{"formula": "SrGeS2", "sg": "Pm", "xc": "LDA", "ΔH_f [eV atom⁻¹]": -1.35}
{"formula": "CdAu2Sn", "sg": "Pm", "xc": "SevenNet-l3i5 (machine-learned potential)", "remark": "doubtful: it relaxed to a cell whose proportions differ from the given one's by over 8%", "ΔH_f [eV atom⁻¹]": -0.17}
{"formula": "GaNb2C", "sg": "R3m", "xc": "r²SCAN", "ΔH_f [eV atom⁻¹]": -0.63}
{"formula": "ordered AgZnInTe0.5Se2.5", "sg": "P1", "xc": "PET-OMAD-S (machine-learned potential)", "ΔH_f [eV atom⁻¹]": -0.42}
{"formula": "SnCd4Te5", "sg": "I4/mmm", "xc": "rev-vdW-DF2", "ΔH_f [eV atom⁻¹]": -0.29}
{"formula": "Mg3Cu3In", "sg": "R-3m", "xc": "PET-OMat-S (machine-learned potential)", "ΔH_f [eV atom⁻¹]": -0.03}
{"formula": "ordered AlAs0.5Sb0.5", "sg": "P3m1", "xc": "TM", "ΔH_f [eV atom⁻¹]": -0.18}
{"formula": "V3N2", "sg": "R-3c", "xc": "r²SCAN", "ΔH_f [eV atom⁻¹]": -1.15}